DFT results

According to r²SCAN+rVV10, the (113) surface of Pr2ZnBi4 (space group P-4m2) has a workfunction of 4.17 eV.